* ScGaSiO5 (Pnma), (010) surface: r2SCAN meta-GGA VBM depth below vacuum 7.81 eV